p(2×2) buckled-dimer reconstruction of clean Si(100), band of the umbrella of CH3 bonded to Si (3 modes per cell) at the reacting site after the step SiMe3Cl → SiMe3* + Cl*, in-plane cell area of 1.2 nm² by r2SCAN+rVV10 (remark: the product may have lower forms) → min. harmonic freq. in the band 1248 cm^-1, ν̃_harm of the band's highest-wavenumber component 1265 cm^-1
α-cristobalite SiO2(101) surface with 4.9 single silanol groups per nm², band of the Hf-O stretch of OH bonded to Hf (the 3rd highest in wavenumber of 3 such; 2 modes per cell) at the reacting site before the step Hf-O-H* + ZrCl4 → Hf-O-ZrCl3* + HCl (earlier: HfCl4 binds at O-H and loses Cl as HCl, then H2O replaces the grafted group's Cl with OH, releasing HCl (three times)), in-plane cell area of 1.6 nm² by r2SCAN+rVV10 (remark: such values missed their lab check in r2SCAN+rVV10) → min. harmonic freq. in the band 536 cm^-1, ν̃_harm of the band's highest-wavenumber component 552 cm^-1, harmonic vibrational frequency for an electric field normal to the surface 538 cm^-1, ω_harm (E ∥ surface) 546 cm^-1